Computed values

| compound | case | theory | remark | result |
|---|---|---|---|---|
| substitutional chlorine impurity (Cl_O) in amorphous In-Ga-Zn-O of composition In:Ga:Zn = 4:1:1 | at an O site originally bonded to In at 2.12 Å, In at 2.15 Å, In at 2.17 Å, In at 2.20 Å | DFT (r2SCAN) | a learned potential made the glass; not checked against measurements; one site in one model | reaction energy ΔE for V_O (charge 0) + ½Cl2 → filled site (charge +1) with EF at the conduction band minimum (negative if favourable) -1.95 eV; reaction energy ΔE for V_O (charge +2) + ½Cl2 → filled site (charge +1) with EF at the conduction band minimum (negative if favourable) -0.46 eV |
| substitutional nitrogen impurity (N_O) in amorphous In-Ga-Zn-O of composition In:Ga:Zn = 3:2:1 | at an O site originally bonded to Ga at 1.82 Å, Zn at 1.88 Å, In at 2.14 Å | DD-PBE0 | a learned potential made the glass; not checked against measurements, and a related check on crystals missed; one site in one model | reaction energy ΔE for V_O (charge 0) + ½N2 → filled site (charge -1) with EF at the conduction band minimum (negative if favourable) 0.50 eV; reaction energy ΔE for V_O (charge +2) + ½N2 → filled site (charge -1) with EF at the conduction band minimum (negative if favourable) -0.20 eV |
| F on O's site in amorphous In-Ga oxide (In:Ga = 1:5) | at an O site originally bonded to Ga at 1.83 Å, Ga at 1.85 Å, In at 2.13 Å | HSE06 (relaxed in HSE06) | a learned potential made the glass; not checked against measurements; one site in one model | reaction energy ΔE for V_O (charge 0) + ½F2 → filled site (charge +1) with EF at the conduction band minimum (negative if favourable) -3.72 eV; reaction energy ΔE for V_O (charge +2) + ½F2 → filled site (charge +1) with EF at the conduction band minimum (negative if favourable) -5.98 eV |
| substitutional nitrogen impurity (N_O) in amorphous In-Ga-Zn-O of composition In:Ga:Zn = 1:3:2 | at an O site originally bonded to Ga at 1.84 Å, Zn at 1.88 Å, In at 2.22 Å | HISS | a learned potential made the glass; not checked against measurements, and a related check on crystals missed; one site in one model | reaction energy ΔE for V_O (charge 0) + ½N2 → filled site (charge -1) with EF at the conduction band minimum (negative if favourable) -1.23 eV; reaction energy ΔE for V_O (charge +2) + ½N2 → filled site (charge -1) with EF at the conduction band minimum (negative if favourable) -2.68 eV |
| Cl_O in amorphous In-Ga oxide (In:Ga = 1:2) | at an O site originally bonded to Ga at 1.87 Å, Ga at 1.88 Å, Ga at 2.04 Å | hybrid DFT (HSE06) | a learned potential made the glass; not checked against measurements; one site in one model | reaction energy ΔE for V_O (charge 0) + ½Cl2 → filled site (charge +1) with EF at the conduction band minimum (negative if favourable) -1.82 eV; reaction energy ΔE for V_O (charge +2) + ½Cl2 → filled site (charge +1) with EF at the conduction band minimum (negative if favourable) -1.54 eV |
| Cl_O in amorphous In-Ga oxide (In:Ga = 2:1) | at an O site originally bonded to Ga at 1.87 Å, Ga at 1.89 Å, In at 2.41 Å, In at 2.47 Å | DD-PBE0 | a learned potential made the glass; not checked against measurements; one site in one model | reaction energy ΔE for V_O (charge 0) + ½Cl2 → filled site (charge +1) with EF at the conduction band minimum (negative if favourable) -1.52 eV; reaction energy ΔE for V_O (charge +2) + ½Cl2 → filled site (charge +1) with EF at the conduction band minimum (negative if favourable) -1.60 eV |
| Cl_O in amorphous In-Zn oxide (In:Zn = 1:5) | at an O site originally bonded to Zn at 2.00 Å, Zn at 2.11 Å, In at 2.15 Å, In at 2.21 Å | HSE06 (relaxed in HSE06) | a learned potential made the glass; not checked against measurements; one site in one model | reaction energy ΔE for V_O (charge 0) + ½Cl2 → filled site (charge +1) with EF at the conduction band minimum (negative if favourable) -1.97 eV; reaction energy ΔE for V_O (charge +2) + ½Cl2 → filled site (charge +1) with EF at the conduction band minimum (negative if favourable) -1.61 eV |
| F on O's site in amorphous In-Zn oxide (In:Zn = 5:1) | at an O site originally bonded to Zn at 1.93 Å, In at 2.10 Å, In at 2.14 Å | HISS | a learned potential made the glass; not checked against measurements; one site in one model | reaction energy ΔE for V_O (charge 0) + ½F2 → filled site (charge +1) with EF at the conduction band minimum (negative if favourable) -5.51 eV; reaction energy ΔE for V_O (charge +2) + ½F2 → filled site (charge +1) with EF at the conduction band minimum (negative if favourable) -4.62 eV |
| F_O in amorphous In-Ga oxide (In:Ga = 1:1) | at an O site originally bonded to Ga at 2.02 Å, In at 2.09 Å, In at 2.17 Å, In at 2.33 Å | DFT (r2SCAN) | a learned potential made the glass; not checked against measurements; one site in one model | reaction energy ΔE for V_O (charge 0) + ½F2 → filled site (charge +1) with EF at the conduction band minimum (negative if favourable) -4.04 eV; reaction energy ΔE for V_O (charge +2) + ½F2 → filled site (charge +1) with EF at the conduction band minimum (negative if favourable) -5.12 eV |
| N_O defect in amorphous In2O3 | at an O site originally bonded to In at 2.12 Å, In at 2.12 Å, In at 2.18 Å, In at 2.25 Å | hybrid DFT (HSE06) | a learned potential made the glass; not checked against measurements, and a related check on crystals missed; one site in one model | reaction energy ΔE for V_O (charge 0) + ½N2 → filled site (charge -1) with EF at the conduction band minimum (negative if favourable) 0.40 eV; reaction energy ΔE for V_O (charge +2) + ½N2 → filled site (charge -1) with EF at the conduction band minimum (negative if favourable) 1.11 eV |
| substitutional F at the O site in amorphous InGaZnO4 quenched at 3 K/ps | at an O site originally bonded to Ga at 1.87 Å, Zn at 2.06 Å, In at 2.12 Å | DD-PBE0 | a learned potential made the glass; not checked against measurements; one site in one model; includes a lasting rearrangement of the glass | reaction energy ΔE for V_O (charge 0) + ½F2 → filled site (charge +1) with EF at the conduction band minimum (negative if favourable) -4.22 eV; reaction energy ΔE for V_O (charge +2) + ½F2 → filled site (charge +1) with EF at the conduction band minimum (negative if favourable) -5.18 eV |
| substitutional fluorine impurity (F_O) in amorphous In-Ga-Zn-O of composition In:Ga:Zn = 1:1:2 | at an O site originally bonded to Zn at 1.97 Å, In at 2.12 Å, In at 2.17 Å, In at 2.30 Å | HISS | a learned potential made the glass; not checked against measurements; one site in one model | reaction energy ΔE for V_O (charge 0) + ½F2 → filled site (charge +1) with EF at the conduction band minimum (negative if favourable) -4.08 eV; reaction energy ΔE for V_O (charge +2) + ½F2 → filled site (charge +1) with EF at the conduction band minimum (negative if favourable) -4.50 eV |
| N_O in amorphous In-Zn oxide (In:Zn = 1:1) | at an O site originally bonded to Zn at 1.95 Å, In at 2.05 Å, In at 2.11 Å | HSE06 (relaxed in HSE06) | a learned potential made the glass; not checked against measurements, and a related check on crystals missed; one site in one model | reaction energy ΔE for V_O (charge 0) + ½N2 → filled site (charge -1) with EF at the conduction band minimum (negative if favourable) 0.96 eV; reaction energy ΔE for V_O (charge +2) + ½N2 → filled site (charge -1) with EF at the conduction band minimum (negative if favourable) 0.93 eV |
| substitutional fluorine impurity (F_O) in amorphous In-Ga-Zn-O of composition In:Ga:Zn = 1:4:1 | mean over sites | hybrid DFT (HSE06) | a learned potential made the glass; not checked against measurements | reaction energy ΔE for V_O (charge 0) + ½F2 → filled site (charge +1) with EF at the conduction band minimum (negative if favourable) -4.19 eV; reaction energy ΔE for V_O (charge +2) + ½F2 → filled site (charge +1) with EF at the conduction band minimum (negative if favourable) -4.82 eV |
| F on O's site in amorphous In-Ga-Zn oxide (In:Ga:Zn = 5:1:6) | at an O site originally bonded to In at 2.14 Å, In at 2.20 Å, In at 2.21 Å | hybrid DFT (HSE06) | a learned potential made the glass; not checked against measurements; one site in one model | reaction energy ΔE for V_O (charge 0) + ½F2 → filled site (charge +1) with EF at the conduction band minimum (negative if favourable) -4.31 eV; reaction energy ΔE for V_O (charge +2) + ½F2 → filled site (charge +1) with EF at the conduction band minimum (negative if favourable) -3.96 eV |
| F_O in amorphous In-Zn oxide (In:Zn = 2:1) | at an O site originally bonded to Zn at 2.07 Å, Zn at 2.10 Å, In at 2.17 Å, In at 2.32 Å | hybrid DFT (HSE06) | a learned potential made the glass; not checked against measurements; one site in one model | reaction energy ΔE for V_O (charge +2) + ½F2 → filled site (charge +1) with EF at the conduction band minimum (negative if favourable) -3.91 eV |